| Compound | Symmetry | System | Theory | Remark | Result |
|---|---|---|---|---|---|
| B2NP(11-20) | No. 160 | t_film = 5.8 Å | rVV10 | doubtful: it includes the strain energy of another functional's geometry | surface energy 0.01 J/m2 |
| ordered Hf0.25Ti0.75N | No. 166 | tin at the titanium position (SnTi) (site 2 of 2), 1 out of 12 | PET-MAD-S 1.6 (machine-learned potential) | - | substitution energy 6.21 eV |